r2SCAN ΔSCF on r2SCAN+rVV10 geometries gives a C atom (bonded to 3 H and Al) of intact adsorbed AlMeCl2 on HfO2(-111) (monoclinic, hydroxylated, 2.3 terminal OH nm⁻² + 2.3 bridging OH nm⁻²) (coverage = 0.76/nm2) (remark: not checked against measurements; a bond of the surface opens) a core-level C 1s binding-energy shift (relative to C bonded to 3 H and Al in gaseous AlMeCl2) of -2.60 eV, an initial-state part of the C 1s shift (relative to C bonded to 3 H and Al in gaseous AlMeCl2) of -1.62 eV and a final-state (screening) part of the C 1s shift (relative to C bonded to 3 H and Al in gaseous AlMeCl2) of -0.98 eV.

r2SCAN+rVV10 predicts that the reaction O-H* + InMe3 → O-InMe2* + CH4 (first ligand exchange) on hydroxylated wurtzite-structure ZnO(10-10) slab with 3.0 on-top OH, 3.0 bridging OH and 3.0 H2O per nm² (periodic surface cell, 1.34 nm²) has a Bader charge of the reacting H atom at the transition state of 0.45 e, a Bader charge of the reacting In atom at the transition state of 1.40 e and a Bader charge of the reacting C atom at the transition state of -0.45 e.

r2SCAN ΔSCF on r2SCAN+rVV10 geometries gives a surface Al atom (bonded to 3 N, and to O of the adsorbate; level with the adsorbate-free surface's top heavy atom; Al-N 1.79 to 1.87 Å, Al-adsorbate O 2.02 Å; one of 2 alike) beside reacted dicobalt hexacarbonyl tert-butylacetylene (rearranged) on pristine AlN (10-10) facet (coverage = 0.59/nm2) (remark: its lab check passed, but had no case like this; its calibration, in a metal, may not carry over; other products may be lower) a core-level Al 2p3/2 binding energy (from the vacuum level of the adsorbate-free surface, calibrated to one measured line) of 78.27 eV.

r²SCAN predicts that a complex of nitrogen substituting for oxygen and silicon substituting for hafnium in HfZrO4 (space group Pc) (polar orthorhombic phase, Hf and Zr in alternate (001) planes, charge +2, at a 4-fold site of O, C1 symmetry, local vibrational mode: the 3rd highest of 4, mainly a stretch of O-Si) (remark: its lab check passed, but had no case like this) has a harmonic wavenumber of 853 cm-1, a harmonic wavenumber (³⁰Si in place of ²⁸Si at the defect's Si) of 844 cm-1 and a harmonic wavenumber (¹⁸O in place of ¹⁶O at an O 1.65 Å from the defect's Si) of 841 cm-1.